Simulation summary

| Crystal | Space group | Theory | Remark | K/μ | Longitudinal speed of sound [km/s] | v_t [km/s] | Average sound speed v_avg [km/s] | Debye temperature θ_D [K] | κ_min [W/(m·K)] |
|---|---|---|---|---|---|---|---|---|---|
| Rh1 Sb1 Te1 | Pca2_1 | DFT-r2SCAN | - | 1.56 | 4.89 | 2.87 | 3.19 | 337 | 0.75 |
| Gd3 Pd2 | P2_1/c | DFT-r2SCAN | metallic, and in good metals electrons carry most of the heat | 3.93 | 3.23 | 1.41 | 1.59 | 163 | 0.40 |
| Au4 Rh1 Ti1 | Cm | DFT-r2SCAN | metallic, and in good metals electrons carry most of the heat | 3.66 | 3.58 | 1.60 | 1.81 | 210 | 0.58 |
| Al1 Co1 Ni1 Zr1 | F-43m | DFT-r2SCAN | metallic, and in good metals electrons carry most of the heat | 1.78 | 6.34 | 3.59 | 3.99 | 491 | 1.3 |